CdHgZnTe$_{3}$(010) slab (Imm2), 9.0 Å film by DFT-PBEsol → mean distance to the nearest neighbour 2.683 Å, distance between the film's outermost nuclei 7.256 Å, shortest distance between two atoms 2.582 Å